Calculated properties

Crystal; Symmetry; Method; Remark; Volume [Å³ per atom]
PtCo3Fe3; I4mm; EAM (force field); doubtful: it relaxed to a cell whose proportions differ from the given one's by over 8%; 11.4